Simulation summary

| compound | symmetry | case | theory | remark | result | experiment |
|---|---|---|---|---|---|---|
| monoclinic lanthanum praseodymium gallium oxide LaPr3Ga4O12 | Pm | - | HSE06 | 4f levels left out | calculated band gap with SOC 5.45 eV | - |
| rhombohedral indium hafnium sulfide InHf4S8 | R-3m | - | r2SCAN | - | magnetization M 0.00 μ_B/atom | - |
| monoclinic promethium zirconium oxide Pm2Zr2O7 | P21 | - | r2SCAN | - | crystallographic density Dx 6.43 g cm⁻³; energy relative to the most stable decomposition products 17 meV/atom | - |
| CdI2-type IrTe2 | - | - | r2SCAN | - | K0 52 GPa | bulk modulus = 126 GPa |
| CsPdSe | P21/c | neutral Se vacancy, Se-rich | r2SCAN | - | ΔEf 3.45 eV | - |
| rhombohedral lithium calcium tin telluride Li2CaSn2Te4 | R-3m | - | DD-RSH-CAM with spin-orbit coupling | - | calculated electronic band gap 1.45 eV | - |
| monoclinic aluminum vanadium oxide AlV3O9 | C2/c | - | HSE06 | - | calculated lowest direct bandgap 3.90 eV | - |
| BiNbO4 | Cmc21 | - | r2SCAN | - | ΔEf -2.28 eV/atom | - |